Calculated properties

Calculations on the YGeBi (0 0 1) surface (No. 63) (6.2 Å slab) with DFT-PBEsol yield a surface energy of 0.94 J/m².
Calculations on the Cd₅SSeTe₃ (112̄0) surface (No. 160) (4.4 Å slab) with hybrid DFT (HSE06) yield an ionization potential of 6.08 eV.